DFT results

Calculations on RuPSe [P21/c, monoclinic] (biaxially strained by +1.5% in the (001) plane) with DFT (r2SCAN) yield a calculated smallest direct gap of 0.918 eV.
With AM05, we obtain for InZn2CuS4 [I-42m, tetragonal] (lattice fixed to that of CuZn2GaS4) a calculated smallest direct gap of 1.122 eV.
With SCAN, we obtain for full-Heusler SnRu2Ti a calculated smallest direct gap of 0.308 eV.
With r2SCAN+D4, we obtain for Al2MgSe4 [I-42m, tetragonal] a calculated smallest direct gap of 2.836 eV.
Calculations on PbCs2Cl2At2 [I4/mmm, tetragonal] (under an applied pressure of 3 GPa) with AM05 yield a calculated smallest direct gap of 2.089 eV.
Calculations on H5NCl2 [Imm2, orthorhombic] (under an applied pressure of 4 GPa) with mTASK yield a calculated smallest direct gap of 8.631 eV.
Calculations on Ba2LuAuO6 [Fm-3m] with rSCAN yield a calculated smallest direct gap of 1.836 eV.
With hybrid DFT (HSE06), we obtain for IrAgK2Cl6 [P-3m1, trigonal] (+1% [1-100] uniaxial strain, lateral dimensions fixed) a calculated smallest direct gap of 3.594 eV, an elastic strain energy of 0.188 meV/atom and a uniaxial normal stress (compression negative) of 0.186 GPa.